Computed values

1. amorphous InGaZnO4 (cooled at 3 K/ps), O atom (bonded to 1 Ga and 2 Zn; 3.93 Å from the defect) at an O vacancy holding two H (charge +2; as one H on metal and a hydroxyl; the missing O was bonded to 2 In and 1 Ga; nearest metals Ga at 1.9 Å, In at 2.0 Å, In at 2.3 Å, Ga at 3.3 Å and Zn at 3.6 Å): LAK on r2SCAN geometries (remark: such values missed their lab check; a learned potential made the glass) ¹⁷O quadrupole coupling constant (C_Q) 4.66 MHz